First-principles data

PET-MAD-S 1.6 (machine-learned potential) run on Al finished: GH = 31.26 GPa, VRH-averaged elastic modulus E = 83.37 GPa, elastic modulus C11 = 115.3 GPa, elastic modulus C12 = 67.54 GPa, elastic modulus C44 = 37.45 GPa, Hill-averaged Poisson ratio = 0.334; vs experimental value: shear modulus 26 GPa (fcc), Young's modulus 70 GPa (bulk), C11 112 GPa (single crystal, 293 K), C12 61.3 GPa (cubic, single crystal, 298 K), C44 28 GPa (single crystal, 300 K), Poisson's ratio 0.35 (fcc)